DFT results

BiPt2 (P4/nmm, tetragonal), -0.5% biaxial strain parallel to (100) by PET-OMAD-S (machine-learned potential) -> strain energy per atom -0.033 meV atom⁻¹, mean in-plane stress (negative in compression) 0.015 GPa
LaRh3Ga2 (P6/mmm), +1% biaxial strain in the (0001) plane by MACE-MPA-0 (machine-learned potential) -> strain energy per atom 2.400 meV atom⁻¹, mean in-plane stress (negative in compression) 2.110 GPa
zirconium silicon sulfide (P4/nmm, tetragonal), +1.2% biaxial strain parallel to (001) by DFT (PBE) -> strain energy per atom 4.170 meV atom⁻¹, mean in-plane stress (negative in compression) 3.236 GPa
D022 Al3Mo, under uniaxial strain of +1.6% in the [110] direction by EAM (force field) (remark: doubtful: it relaxed to a cell whose proportions differ from the given one's by over 8%) -> strain energy per atom 0.676 meV atom⁻¹, applied uniaxial stress (σ > 0 for tension) 0.734 GPa
Ir3La (R-3m, rhombohedral), under uniaxial strain of +1% in the [1-100] direction by MACE-MPA-0 (machine-learned potential) (remark: doubtful: the cells may differ in a second way, such as a distortion that only some of them made, so their differences needn't come from the stated change) -> strain energy per atom -2.086 meV atom⁻¹, applied uniaxial stress (σ > 0 for tension) 0.461 GPa
ordered Mg0.5Zn0.25Cd0.25O (P-4m2, tetragonal), +2% uniaxial deformation along [110], cell otherwise fixed by DFT (PBEsol) -> strain energy per atom 2.109 meV atom⁻¹, applied uniaxial stress (σ > 0 for tension) 2.915 GPa
Ge2SbScTe5 (P3m1, trigonal), +1.6% uniaxial deformation along [1-100], cell otherwise fixed by DFT-LDA -> strain energy per atom 2.115 meV atom⁻¹, applied uniaxial stress (σ > 0 for tension) 1.445 GPa
ferric oxide (R-3c, rhombohedral), under uniaxial strain of +0.5% in the [1-100] direction by CHGNet 0.3.0 (machine-learned potential) -> strain energy per atom 0.114 meV atom⁻¹, applied uniaxial stress (σ > 0 for tension) 0.730 GPa
2H-tin disulfide, +3% [11-20]/[1-100] shear strain by PBE+D3(BJ) -> strain energy per atom 2.942 meV atom⁻¹, τ_shear 1.398 GPa
Ca2TiSiO6 (Fm-3m), +4.5% biaxial strain in the (001) plane by r2SCAN meta-GGA -> strain energy per atom 47.43 meV atom⁻¹, mean in-plane stress (negative in compression) 15.31 GPa
rhombohedral aluminum carbide (R-3m, rhombohedral), +3.6% biaxial strain parallel to (11-20) by DFT (PBEsol) -> strain energy per atom 31.86 meV atom⁻¹, mean in-plane stress (negative in compression) 11.55 GPa
Ni4GeSi3 (Pm), +3.6% shear strain between [001] and [100] by PET-OMat-S (machine-learned potential) -> strain energy per atom 5.982 meV atom⁻¹, τ_shear 4.222 GPa
Ag3Au (Pmmn, orthorhombic), +2.4% uniaxial deformation along [010], cell otherwise fixed by EAM (force field) -> strain energy per atom 4.899 meV atom⁻¹, applied uniaxial stress (σ > 0 for tension) 3.735 GPa
ordered In0.5Ga1.5O3 (Cm, monoclinic), +2% (010) biaxial strain, out-of-plane dimension fixed by GFN1-xTB (tight binding) -> strain energy per atom 7.410 meV atom⁻¹, mean in-plane stress (negative in compression) 4.775 GPa
LiC (Immm), +4.5% biaxial strain in the (001) plane by DFT (PBEsol) -> strain energy per atom 15.25 meV atom⁻¹, mean in-plane stress (negative in compression) 4.918 GPa
lead metaniobate (R3, rhombohedral), +1% (0001) biaxial strain, out-of-plane dimension fixed by PET-OMAD-S (machine-learned potential) -> strain energy per atom 1.650 meV atom⁻¹, mean in-plane stress (negative in compression) 1.896 GPa
β-gallium nitride, +1.5% biaxial strain parallel to (001) by Tersoff (force field) -> strain energy per atom 4.038 meV atom⁻¹, mean in-plane stress (negative in compression) 3.767 GPa
GaInO6Zn3 (R3m, rhombohedral), under uniaxial strain of +2% in the [0001] direction by DFT (PBE) -> strain energy per atom 2.473 meV atom⁻¹, applied uniaxial stress (σ > 0 for tension) 3.442 GPa
rhombohedral tungsten disulfide, under uniaxial strain of -0.8% in the [11-20] direction by optB88-vdW -> strain energy per atom 0.834 meV atom⁻¹, applied uniaxial stress (σ > 0 for tension) -1.829 GPa
S2TeZn3 (I-4m2, tetragonal), -4.5% (001) biaxial strain, out-of-plane dimension fixed by r2SCAN meta-GGA -> strain energy per atom 46.53 meV atom⁻¹, mean in-plane stress (negative in compression) -8.199 GPa
orthorhombic lanthanum tantalate, -3.6% (001) biaxial strain, out-of-plane dimension fixed by DFT (PBE) -> strain energy per atom 39.69 meV atom⁻¹, mean in-plane stress (negative in compression) -13.19 GPa
ordered In0.5Al0.5Sb (R3m, rhombohedral), under uniaxial strain of -1% in the [0001] direction by DFT (PBE) -> strain energy per atom 0.830 meV atom⁻¹, applied uniaxial stress (σ > 0 for tension) -0.748 GPa
Co2Pd (P-3m1), -1.5% uniaxial strain along [0001] by PET-OMat-S (machine-learned potential) -> strain energy per atom 2.645 meV atom⁻¹, applied uniaxial stress (σ > 0 for tension) -4.554 GPa
ordered Ge0.375Si0.625 (Pmm2, orthorhombic), +1.5% biaxial strain parallel to (001) by DFT (PBEsol) -> strain energy per atom 4.392 meV atom⁻¹, mean in-plane stress (negative in compression) 2.200 GPa